DFT results

Within LDA, a neutral Se vacancy in PbSe [P-3m1] (36-atom cell, Pb-rich) (remark: doubtful) is found to have a formation energy E_f of 0.81 eV.
Hf_Zr (6-fold site) in Zr10FeSb5 [C2] (1 in 20) was studied in HSE06 (remark: doubtful: it includes the strain energy of another functional's geometry), where its substitution energy equals 0.27 eV.
Within HSE06, P_C (next to 6 Zr) in YZr3C2S2 [P3m1] (1 in 8) is found to have a substitution energy of -0.30 eV.
The (010) surface of Zr3Ir2NiZnAl2 [Amm2] (6.1 Å film) was studied in r²SCAN, where its surface energy per unit area equals 2.27 J/m^2.
Within r²SCAN, Ga substituting for Al in YAlGe [I4/mmm] (1 in 10) is found to have a density of states N(E) averaged over approximately EF ± 0.4 eV of 0.398 states/eV per atom.
Within r2SCAN+D3(BJ), Sn_In (site 2 of 3) in ordered In0.75Ga0.25Se [R3m] (1 in 12) is found to have a lattice constant a of 3.965 Å, a unit cell dimension c of 50.22 Å, an average of the 4 shortest interatomic distances from the doping site of 2.756 Å and a relative variation of the volume per atom of 0.784 %.
VMn2Zn [P4/mmm] was studied in SevenNet-l3i5 (machine-learned potential) (remark: doubtful: it relaxed to a cell whose proportions differ from the given one's by over 8%), where its volume equals 12.4 A^3/atom.
Within EAM (force field), Fe5Pt3PdNi [P4mm] is found to have an arithmetic mean of the Voigt and Reuss shear moduli of 50.69 GPa, a VRH Young's modulus of 139.3 GPa, an elastic tensor component C11 of 281.0 GPa, an elastic tensor component C12 of 128.6 GPa, an elastic tensor component C13 of 174.6 GPa and an elastic tensor component C33 of 181.5 GPa.